compound & system & method & remark & per-cell infrared absorption intensity for light polarized normal to the surface [km/mol] \\
\hline
(101) surface of α-cristobalite SiO$_{2}$ with 4.9 Q³ silanols/nm² & band of the Si-O stretch of OH bonded to Hf and Si (mixed with the torsion of OH bonded to Si; 2 modes per cell) at the reacting site before the step Hf-O-H* + TiCl4 → Hf-O-TiCl3* + HCl (earlier: HfCl4 binds at O-H and loses Cl as HCl, then H2O replaces the grafted group's Cl with OH, releasing HCl (three times)), 1.6 nm² supercell & rev-vdW-DF2 & not checked against measurements & 20 \\